Simulation summary

crystal; space group; system; theory; remark; result
H6O2ICl; No. 160; (0001) in-plane biaxial strain of -3%; HSE06+D3; without LO-TO splitting; top zone-centre optical mode 3104 cm^-1
ZrMoN; P4/nmm; at 16 GPa; r2SCAN meta-GGA; -; "cell parameter a 3.157 Å; c 7.661 Å; density 8.749 g/cc; nearest-neighbor distance averaged over all atoms 2.181 Å; shortest center-to-vertex distance in the N coordination polyhedron 2.157 Å; first-shell N bond distance (max.) 2.240 Å"
Ag2HgSiS4; No. 121; -; DFT (PBEsol); -; calculated band-gap energy 0.46 eV
kesterite Ag2ZnGeSe4; -; -; DFT (PBEsol); -; mean atomic volume 24.2 A^3/atom